Computed values

Calculations on Rh(111) with one Rh atom 4.3 Å below the surface replaced by As with rev-vdW-DF2 yield a height of As relative to the top atomic plane of the clean surface of -4.35 Å, an off-site relaxation distance of arsenic of 0.01 Å, a shortest d(As–Rh) of 2.69 Å, an As Bader charge of 0.20 e and a largest atomic displacement in the host lattice of 0.04 Å.
Calculations on As_Ni in NiSi(111) (Ni/Si-terminated, site depth 0.3 Å) (lattice constants ordered b < a < c, arsenic displaced from the site upon relaxation) with rev-vdW-DF2 yield a height of As relative to the top atomic plane of the clean surface of 1.07 Å, an off-site relaxation distance of arsenic of 1.84 Å, a shortest d(As–Si) of 2.43 Å, an As Bader charge of -0.50 e and a largest atomic displacement in the host lattice of 0.83 Å.
Calculations on As_Si in CoSi$_2$(111) (Si-terminated, top-plane site) with rev-vdW-DF2 yield a height of As relative to the top atomic plane of the clean surface of 0.24 Å, an off-site relaxation distance of arsenic of 0.24 Å, a shortest d(As–Co) of 2.35 Å, a shortest d(As–Si) of 2.78 Å, an As Bader charge of -0.06 e and a largest atomic displacement in the host lattice of 0.03 Å.